Simulation summary

SiH3SiH2 adsorbed on Ru/Si-terminated CsCl-type RuSi(110) precovered with 3.1 PF3 per nm², slab area 0.97 × 10⁻¹⁴ cm² per cell; r2SCAN+rVV10//rev-vdW-DF2 (remark: the same calculation in rev-vdW-DF2 missed its lab check on clean surfaces; an adsorbate has partly split; a bond is so stretched that an adsorbate may be little more than its pieces; an adsorbed state may be short-lived); change in adsorption energy from the clean surface (positive if weaker): 0.38 eV
Ru(Me-amd)2(CO)2 adsorbed on Ru(0001) precovered with 15.7 Zn per nm², 1.59 nm² cell, Me-amd: N,N'-dimethylacetamidinate; r2SCAN+rVV10//rev-vdW-DF2 (remark: the same calculation in rev-vdW-DF2 missed its lab check on clean surfaces; the clean surface was searched harder than the layer; it binds differently on the clean surface); change in adsorption energy from the clean surface (positive if weaker): 4.76 eV
(CH₃)₃CN-precovered Mo(321) (3.0 (CH₃)₃CN per nm²) with adsorbed H₂O, slab area 1.67 × 10⁻¹⁴ cm² per cell; RPBE//rev-vdW-DF2 (remark: the same calculation in rev-vdW-DF2 missed its lab check on clean surfaces; the layer rearranges into a lower form than its reference; the search may have missed a lower arrangement of the layer; the clean surface's cell may differ in width); change in adsorption energy from the clean surface (positive if weaker): 0.28 eV
Si₂H₆ adsorbate on the silicon-terminated (110) face of Mo₃Si already covered by 8.9 additional silicon atoms per square nanometer, slab area 1.35 × 10⁻¹⁴ cm² per cell; optB88-vdW//rev-vdW-DF2 (remark: the same calculation in rev-vdW-DF2 missed its lab check on clean surfaces; an adsorbate has partly split; it binds differently on the clean surface); change in adsorption energy from the clean surface (positive if weaker): 0.97 eV
Al(CH3)2 adsorbed on Al-terminated θ-CuAl2(001) precovered with 1.1 iPr-amd per nm², 1.83 nm² cell, iPr-amd: N,N'-diisopropylacetamidinate; RPBE//rev-vdW-DF2 (remark: the same calculation in rev-vdW-DF2 missed its lab check on clean surfaces; the clean surface's cell may differ in width); change in adsorption energy from the clean surface (positive if weaker): 0.21 eV
NbCl₅ adsorbed on the Si-terminated (101̄2) face of NbSi₂ after preadsorption of 3.3 N(CH₃)₂ species per nm², slab area 1.53 × 10⁻¹⁴ cm² per cell; optB88-vdW//rev-vdW-DF2 (remark: the same calculation in rev-vdW-DF2 missed its lab check on clean surfaces; the layer rearranges into a higher form than its reference, and a lower one may exist; it may split as it lands; the search may have missed a lower arrangement of the layer); change in adsorption energy from the clean surface (positive if weaker): 0.92 eV
MoO2Cl2 adsorbed on Si-terminated tetragonal MoSi2(112) precovered with 6.5 CH3 per nm², 1.24 nm² cell; rev-vdW-DF2 (remark: this method missed its lab check on clean surfaces; the surface itself rearranges; the layer rearranges into a higher form than its reference, and a lower one may exist; it may split as it lands; an adsorbed state may be short-lived; the layer has a lower arrangement that the search missed; may include a further rebuilding of the surface); change in adsorption energy from the clean surface (positive if weaker): 0.46 eV
CH₃OH on Rh(111) at an initial Cp coverage of 1.9 nm⁻², slab area 1.57 × 10⁻¹⁴ cm² per cell; optB88-vdW//rev-vdW-DF2 (remark: the same calculation in rev-vdW-DF2 missed its lab check on clean surfaces; the clean surface's cell may differ in width; it binds differently on the clean surface); change in adsorption energy from the clean surface (positive if weaker): 0.08 eV